SnCd2SSe2 (space group P-3m1) / mBEEF / density of states within about 0.2 eV of the Fermi level: 0.061 states/eV per atom
AuNi4Ti (space group F-43m), under an applied pressure of 2.5 GPa / r2SCAN meta-GGA / density of states within about 0.2 eV of the Fermi level: 0.608 states/eV per atom
ZnPd2RuSc4 (space group R-3m) / r2SCAN meta-GGA (remark: doubtful: the k-mesh, or the interpolation on it, may be too coarse) / density of states within about 0.2 eV of the Fermi level: 0.532 states/eV per atom
AlB2-type HfB2 (space group P6/mmm) / TPSS / density of states within about 0.2 eV of the Fermi level: 0.103 states/eV per atom
CSi3 (space group Pmmn) / DFT (PBEsol) / density of states within about 0.2 eV of the Fermi level: 0.136 states/eV per atom
Zn2SnCuO4 (space group Imm2) / DFT-LDA / density of states within about 0.2 eV of the Fermi level: 0.236 states/eV per atom
CuIrI6 (space group C2/m) / HSE06+D3(BJ) / density of states within about 0.2 eV of the Fermi level: 0.425 states/eV per atom
Fe4CoPd (space group P4/mmm) / WC / density of states within about 0.2 eV of the Fermi level: 0.786 states/eV per atom / spin polarisation near the Fermi level: -61.51 % / largest spin moment on one atom: 2.774 μB
trigonal BaSi2, ε_biax = +0.75% in the (11-20) plane / HSE06 hybrid DFT / density of states within about 0.2 eV of the Fermi level: 0.201 states/eV per atom / mean Fermi velocity: 6.698 10⁵ m/s
Co3HfB2 (space group P6/mmm) / OFR2 / density of states within about 0.2 eV of the Fermi level: 0.436 states/eV per atom
Mo5Cu2 (space group C2/m) / r2SCAN meta-GGA / density of states within about 0.2 eV of the Fermi level: 0.655 states/eV per atom
Ni2YbAs2 (space group I4/mmm), ε_biax = -1% in the (100) plane / r2SCAN meta-GGA (remark: doubtful: the average over energy may be far from the value at the Fermi level itself, and can even change the other way) / density of states within about 0.2 eV of the Fermi level: 0.847 states/eV per atom
ordered ScMn2Si0.5Ge0.5C (space group Amm2) / r2SCAN meta-GGA / density of states within about 0.2 eV of the Fermi level: 0.409 states/eV per atom / spin polarisation near the Fermi level: -14.24 % / largest spin moment on one atom: 1.856 μB
A15 IrV3, ε_biax = +2.4% in the (110) plane / r2SCAN meta-GGA (remark: doubtful) / density of states within about 0.2 eV of the Fermi level: 0.624 states/eV per atom
Cu3AgMo2Nb2 (space group P4mm) / r2SCAN meta-GGA / density of states within about 0.2 eV of the Fermi level: 0.758 states/eV per atom
MoTaN (space group P4/nmm), under uniaxial strain of -1% in the [001] direction / vdW-DF3-opt2 / density of states within about 0.2 eV of the Fermi level: 0.275 states/eV per atom
Mo2Al2CrC5 (space group R3m) / DFT (PBEsol) / density of states within about 0.2 eV of the Fermi level: 0.525 states/eV per atom / spin polarisation near the Fermi level: 25.63 % / largest spin moment on one atom: 0.801 μB
Al2Mn (space group P4/mmm), with the lattice vectors of MnGa2 / WC / density of states within about 0.2 eV of the Fermi level: 0.602 states/eV per atom / mean Fermi velocity: 3.554 10⁵ m/s / spin polarisation near the Fermi level: 3.65 % / largest spin moment on one atom: 1.417 μB
Ta6Te3S (space group Amm2) / MGGAC (remark: doubtful) / density of states within about 0.2 eV of the Fermi level: 0.598 states/eV per atom
PbGaPt2Ca (space group P4/nmm), ε_biax = -2.4% in the (001) plane / v2-sregTM / density of states within about 0.2 eV of the Fermi level: 0.467 states/eV per atom
TiCu2Al (space group P4/mmm) / rMS-RPBEl / density of states within about 0.2 eV of the Fermi level: 0.479 states/eV per atom / mean Fermi velocity: 5.722 10⁵ m/s / spin polarisation near the Fermi level: 10.64 % / largest spin moment on one atom: 0.695 μB
AuIr2Zr (space group P4/mmm), under uniaxial strain of +2% in the [001] direction / vdW-DF / density of states within about 0.2 eV of the Fermi level: 0.786 states/eV per atom / mean Fermi velocity: 3.325 10⁵ m/s
Ni2Pd (space group C2/m), with the lattice vectors of CoNi2 / DFT (PBEsol) / density of states within about 0.2 eV of the Fermi level: 1.433 states/eV per atom / spin polarisation near the Fermi level: -72.25 % / largest spin moment on one atom: 0.672 μB
GaCo2Ge (space group Fm-3m) / WC / density of states within about 0.2 eV of the Fermi level: 0.400 states/eV per atom / mean Fermi velocity: 4.647 10⁵ m/s / spin polarisation near the Fermi level: 32.77 % / largest spin moment on one atom: 0.612 μB
AuPtTi (space group I4mm) / DFT (PBEsol) / density of states within about 0.2 eV of the Fermi level: 0.472 states/eV per atom / mean Fermi velocity: 3.981 10⁵ m/s
In3Ir4Ti (space group I4/mmm) / r2SCAN meta-GGA / density of states within about 0.2 eV of the Fermi level: 0.326 states/eV per atom
PdCaPO6 (space group P312) / TM (remark: doubtful: the average over energy may be far from the value at the Fermi level itself, and can even change the other way) / density of states within about 0.2 eV of the Fermi level: 0.682 states/eV per atom
MoC2 (space group P6/mmm), on the lattice of MoB2 / N12-SX / density of states within about 0.2 eV of the Fermi level: 0.569 states/eV per atom / mean Fermi velocity: 7.786 10⁵ m/s
In2Pd2AgNi (space group P3m1), ε_biax = -1% in the (11-20) plane / r2SCAN meta-GGA / density of states within about 0.2 eV of the Fermi level: 0.415 states/eV per atom / energy relative to the unstrained cell: 2.219 meV/atom / mean in-plane stress, positive in tension: -2.284 GPa
W3Mo4 (space group Fmm2), at 4 GPa / r2SCAN meta-GGA / density of states within about 0.2 eV of the Fermi level: 0.519 states/eV per atom
Ni2MoNbTi4 (space group P4/mmm) / OFR2 / density of states within about 0.2 eV of the Fermi level: 0.989 states/eV per atom
Ga5Ni2RhRu2 (space group R-3m), with the lattice vectors of Ru2RhNi2Al5 / r2SCAN meta-GGA / density of states within about 0.2 eV of the Fermi level: 0.375 states/eV per atom